DFT results

* LiSr$_{2}$InB$_{4}$O$_{10}$ in P2$_{1}$/c: r2SCAN Bader partial charge averaged over Li sites 0.91 e, Bader partial charge averaged over Sr sites 1.67 e, Bader partial charge averaged over In sites 2.06 e, Bader partial charge averaged over B sites 2.41 e, Bader partial charge averaged over O sites -1.60 e
* Y$_{4}$TaN$_{5}$ in I4: r2SCAN Bader partial charge averaged over Y sites 1.84 e, Bader partial charge averaged over Ta sites 2.27 e, Bader partial charge averaged over N sites -1.93 e
* LaAu3Zn9 in C2/m: r2SCAN Bader partial charge averaged over La sites 1.48 e, Bader partial charge averaged over Au sites -0.89 e, Bader partial charge averaged over Zn sites 0.13 e
* SrIrIn$_{4}$ in Cmcm: r2SCAN Bader partial charge averaged over Sr sites 1.35 e, Bader partial charge averaged over Ir sites -1.48 e, Bader partial charge averaged over In sites 0.03 e
* Mg$_{3}$Pd$_{12}$Cu in P4/mmm: r2SCAN Bader partial charge averaged over Mg sites 1.62 e, Bader partial charge averaged over Pd sites -0.43 e, Bader partial charge averaged over Cu sites 0.32 e
* BaIn$_{2}$As$_{2}$ in P6$_{3}$/mmc: r2SCAN+rVV10 Bader partial charge averaged over Ba sites 1.30 e, Bader partial charge averaged over In sites 0.56 e, Bader partial charge averaged over As sites -1.21 e
* Hg$_{2}$MoO$_{3}$(SeO$_{3}$) in Pbcm: r2SCAN Bader partial charge averaged over Hg sites 0.69 e, Bader partial charge averaged over Mo sites 2.80 e, Bader partial charge averaged over Se sites 2.09 e, Bader partial charge averaged over O sites -1.04 e
* BaCeS$_{3}$ in Pnma: r2SCAN+rVV10 Bader partial charge averaged over Ba sites 1.53 e, Bader partial charge averaged over Ce sites 1.96 e, Bader partial charge averaged over S sites -1.16 e
* BaSr$_{6}$Ca$_{8}$ in R$\bar{3}$: r2SCAN Bader partial charge averaged over Ba sites 0.44 e
* C$_{20}$H$_{24}$F$_{6}$N$_{6}$O$_{2}$Si in P$\bar{1}$: r2SCAN+rVV10 Bader partial charge averaged over N sites -1.35 e, Bader partial charge averaged over H sites 0.27 e, Bader partial charge averaged over Si sites 3.41 e, Bader partial charge averaged over C sites 0.30 e, Bader partial charge averaged over O sites -1.22 e, Bader partial charge averaged over F sites -0.87 e
* CsRb$_{3}$Au$_{2}$P$_{2}$ in Pm: r2SCAN+rVV10 Bader partial charge averaged over Cs sites 0.70 e, Bader partial charge averaged over Rb sites 0.75 e, Bader partial charge averaged over Au sites -0.51 e, Bader partial charge averaged over P sites -0.96 e
* Sr$_{2}$PdTiO$_{6}$ in I4/m: r2SCAN Bader partial charge averaged over Sr sites 1.63 e, Bader partial charge averaged over Pd sites 1.55 e, Bader partial charge averaged over Ti sites 2.31 e, Bader partial charge averaged over O sites -1.19 e
* Sr$_{2}$NiPt$_{3}$Si$_{4}$ in P$\bar{4}$m2: r2SCAN Bader partial charge averaged over Sr sites 1.39 e, Bader partial charge averaged over Ni sites -0.26 e, Bader partial charge averaged over Pt sites -1.72 e, Bader partial charge averaged over Si sites 0.66 e
* Ba$_{2}$Sr$_{3}$Mg$_{2}$ in Cmmm: r2SCAN Bader partial charge averaged over Ba sites 0.65 e, Bader partial charge averaged over Sr sites 0.60 e, Bader partial charge averaged over Mg sites -1.54 e
* Ru$_{4}$CuGa$_{5}$ in P4/mmm: r2SCAN Bader partial charge averaged over Ru sites -0.60 e, Bader partial charge averaged over Cu sites -0.13 e, Bader partial charge averaged over Ga sites 0.50 e
* LiPbCu2Cl6 in C2: r2SCAN+U+rVV10 Bader partial charge averaged over Li sites 0.90 e, Bader partial charge averaged over Pb sites 1.36 e, Bader partial charge averaged over Cu sites 0.84 e, Bader partial charge averaged over Cl sites -0.66 e